LuNi4Ga2Al [R-3m], +0.5% biaxial strain in the (10-10) plane by PBEsol+DMFT → largest local d moment surviving at long times in the paramagnet 0.054 μB, largest instantaneous d-shell magnetic moment 0.970 μB, quasiparticle mass enhancement 1.184
trigonal MgAl₂SnO₆ [P3̄m1, no. 164], at 1.5 gigapascals by HSE06+D3 → volume change -2.555 %